O_i point defect near the interface of a-Al2O3 on a-InGa3Zn2O8, depth of 0.2 Å in amorphous InGa3Zn2O8 from interface 1, 1 O neighbor(s) in charge state +2, 2 Ga and 2 Zn neighbor(s) in charge state -2 by r²SCAN (remark: one site in one model; a metastable level in HSE06; the glass itself may hold the carrier; the defect moves or rebonds away from this site; its depth differs with its charge; the same calculation in HSE06 missed its lab check) → transition level above valence band of amorphous InGa3Zn2O8 (0/-1) 0.77 eV
vitreous La2Si2O7, reaction La-O + H2S → La-SH + H-O of one molecule with one La-O bond, at one 2.43 Å bond picked as typical, with the attacked La bonded to 6 O, and the leaving O to 1 Si and 2 La at angles of 116° and 136° to the bond, before the molecule comes by r2SCAN+rVV10 (remark: a learned potential made the glass) → Bader charge of the attacked La 2.23 e, Bader charge of the leaving O -1.54 e
amorphous InGaZnO4 quenched at 3 K/ps, Zn atom (bonded to 4 O; 2.89 Å from the defect) at an O vacancy with one H 2.2 Å away (charge -1; as H on metal; the missing O was bonded to 1 In, 1 Ga and 2 Zn; the metals nearest to the vacant site are Ga at 1.7 Å, Zn at 1.8 Å, Zn at 2.3 Å, In at 2.4 Å and Zn at 2.9 Å) by r²SCAN (remark: such values missed their lab check; a learned potential made the glass; metals trap two of the electrons, and in HSE06 such forms are almost never as stable as charge +1) → quadrupole coupling C_Q of ⁶⁷Zn -20.7 MHz, field-gradient asymmetry η 0.20
SiH2CH3 adsorbed on Si-terminated IrSi(011) (axes b < a < c) precovered with 2.5 CH2CHCH2 per nm², 1.57 nm² cell by rev-vdW-DF2 → shortest bond from adsorbate Si to surface Ir 2.35 Å, shortest bond from adsorbate H to surface Ir 1.70 Å, C-H bond length within the adsorbate 1.10 Å, C-Si bond length within the adsorbate 1.88 Å, longest Si-H bond length within the adsorbate 1.78 Å
reaction Ru(cymene)(chd)* + O* → Ru(cyclo[C(CH(CH3)2)CHCHC(CH2)CHCH])(chd)* + OH* on Ru(0001) precovered with 7.5 O per nm², 1.59 nm² cell, chd: 1,3-cyclohexadiene, cymene: p-cymene by harmonic transition-state theory on rev-vdW-DF2 (remark: this method missed its lab check on clean surfaces' barriers; includes a transfer of charge that depends on the cell, and is probably overstated; may be too fast, as any rise to the separated fragments isn't counted) → log10 of the forward rate constant in s⁻¹ (200 °C, per site at unit coverages) -2.0, log10 of the forward rate constant in s⁻¹ (300 °C, per site at unit coverages) 0.5, log10 of the forward rate constant in s⁻¹ (400 °C, per site at unit coverages) 2.2
a free-standing (0001) film of 10 cation layers cut from wurtzite (P63mc) ZnO, 2×2 cell, with 2 × (F⁻ added on the positive face and H⁺ added on the negative face) per 36 Å² cell by r2SCAN+rVV10 (remark: not checked against measurements) → spacing between cation layers 1 and 2 (counted from the polarization's positive face) 2.604 Å, spacing between cation layers 2 and 3 (counted from the polarization's positive face) 2.604 Å, spacing between cation layers 3 and 4 (counted from the polarization's positive face) 2.608 Å, spacing between cation layers 4 and 5 (counted from the polarization's positive face) 2.607 Å, spacing between cation layers 5 and 6 (counted from the polarization's positive face) 2.608 Å, spacing between cation layers 6 and 7 (counted from the polarization's positive face) 2.606 Å
Zn2SnO4 (P4122) doped with 3.1×10^21 cm^-3 Ta on Sn sites (25% substitution), neutral dopants in a periodic supercell, undoped r2SCAN lattice parameters, without SOC by LAK on r2SCAN geometries (remark: the same calculation in HSE06 missed its lab check) → optical effective mass along c (undoped host with as many electrons in rigid bands) 0.566 m_e, optical effective mass perpendicular to c (undoped host with as many electrons in rigid bands) 0.579 m_e
dimerized Si(100)-(2×1) with one terminal Si-H bond per dimer atom, etch step (*Si)2(*SiH)Si• + BCl3(g) → (*Si)2(*SiH)SiCl + BCl2(g) (the dangling bond taking Cl from BCl3), computational cell spanning 1.18 nm² in the surface plane by RPBE//r2SCAN+rVV10 (remark: r2SCAN+rVV10 missed its lab check on barriers; semilocal DFT tends to lower or remove radicals' barriers) → activation barrier (from the adsorbed state) 0.96 eV, transition-state energy (relative to the separated reactants) 1.24 eV, reverse barrier (from the adsorbed products) 0.18 eV, overall barrier (largest rise from any state to a later one, desorption included) 1.24 eV